| compound | space group | method | calculated absorption edge offset above E_g [eV] | photon energy hν at the 10 per micron onset of direct absorption [eV] | direct optical absorption coefficient α at λ = 589 nm [per μm] | photovoltaic efficiency limit of a 0.5 μm film from direct optical transitions [%] |
|---|---|---|---|---|---|---|
| Cu6PS5Br | R3c | r2SCAN shifted to the HSE06 gap | 0.66 | 3.23 | 0.11 | 10.7 |
| CsRh3S5 | C2/m | r2SCAN shifted to the HSE06 gap | 0.49 | 1.81 | 27 | 19.0 |